At the DD-RSH-CAM level, Bi on Te's site in zinc-blende CdTe [F-43m] shows a nearest-neighbor Bi-Cd distance (charge state +1) of 2.89 Å, a Bi displacement from the ideal lattice site, charge state +1 of 0.09 Å, a nearest-neighbor Bi-Cd distance (charge state 0) of 2.81 Å and a Bi displacement from the ideal lattice site, charge state 0 of 0.02 Å.